{"formula": "monoclinic Cu₈Au₂Si(010) slab", "sg": "C2/m", "xc": "r2SCAN", "surface energy [J/m²]": 1.47}
{"formula": "cubic Tb₃InC(210) slab", "sg": "Pm-3m", "xc": "r2SCAN", "surface energy [J/m²]": 1.49}
{"formula": "double perovskite Ca₂ScSbO₆(11-3) slab", "xc": "r2SCAN", "surface energy [J/m²]": 1.49}
{"formula": "orthorhombic ordered Ta₁.₇₅Nb₀.₂₅W(123) slab", "sg": "Immm", "xc": "r²SCAN+rVV10", "surface energy [J/m²]": 3.15}
{"formula": "orthorhombic ordered Mg₀.₇₅Zn₀.₂₅Te(001) slab", "sg": "Pmm2", "xc": "r²SCAN+rVV10", "surface energy [J/m²]": 0.56}
{"formula": "monoclinic CuMgInTe₃(010) slab", "sg": "Cm", "xc": "r²SCAN+rVV10", "surface energy [J/m²]": 0.46}
{"formula": "tetragonal Sc₃Si(110) slab", "sg": "P4₂/n", "xc": "r2SCAN", "surface energy [J/m²]": 1.34}
{"formula": "perovskite CdHfO₃(001) slab", "xc": "r2SCAN", "surface energy [J/m²]": 1.35}
{"formula": "KCuZrS3", "sg": "Cmcm", "case": "(010) surface", "xc": "r2SCAN", "surface energy [J/m²]": 0.33}
{"formula": "ThMn2Co3", "sg": "P6/mmm", "case": "(11-20) surface", "xc": "r2SCAN", "surface energy [J/m²]": 1.79}
{"formula": "1T-MoS₂(10-12) slab", "xc": "rev-vdW-DF2", "remark": "perhaps lowered by a distortion", "surface energy [J/m²]": 0.36}
{"formula": "triclinic Ni₃Pt₂(101) slab", "sg": "P-1", "xc": "r2SCAN", "surface energy [J/m²]": 1.84}
{"formula": "orthorhombic Rh₃B(001) slab", "sg": "Pnma", "xc": "r2SCAN", "surface energy [J/m²]": 2.14}
{"formula": "hexagonal Y₂Ge(21-30) slab", "sg": "P-62m", "xc": "PBEsol", "surface energy [J/m²]": 1.18}
{"formula": "cubic BaBiO₃(110) slab", "sg": "Pm-3m", "xc": "r²SCAN+rVV10", "surface energy [J/m²]": 0.68}
{"formula": "orthorhombic Sr₃Rh₂Sb₂(210) slab", "sg": "Pbcm", "xc": "r²SCAN+rVV10", "surface energy [J/m²]": 0.99}
{"formula": "tetragonal ordered CdTe₀.₂Se₀.₈(101) slab", "sg": "I-4m2", "xc": "r2SCAN", "surface energy [J/m²]": 0.40}
{"formula": "monoclinic Cu₁₆Cd₈GeSi₇Se₂₄S₈(11-2) slab", "sg": "Cm", "xc": "r2SCAN", "surface energy [J/m²]": 0.48}
{"formula": "triclinic Sr₂BiV₃O₁₁(100) slab", "sg": "P-1", "xc": "r²SCAN+U", "surface energy [J/m²]": 0.47}
{"formula": "tetragonal ordered Ta₀.₆₂₅Nb₀.₃₇₅(104) slab", "sg": "P4/mmm", "xc": "r2SCAN", "surface energy [J/m²]": 2.43}
{"formula": "trigonal Nb₂W₃Mo₄(20-21) slab", "sg": "P-3m1", "xc": "r2SCAN", "surface energy [J/m²]": 3.43}
{"formula": "tetragonal HgBeSi₂N₄(100) slab", "sg": "I-4", "xc": "r2SCAN", "surface energy [J/m²]": 1.57}
{"formula": "NdB6", "sg": "Pm-3m", "case": "(211) surface", "xc": "r2SCAN", "surface energy [J/m²]": 2.05}
{"formula": "orthorhombic TlCdCl₃(011) slab", "sg": "Pnma", "xc": "r²SCAN+rVV10", "surface energy [J/m²]": 0.38}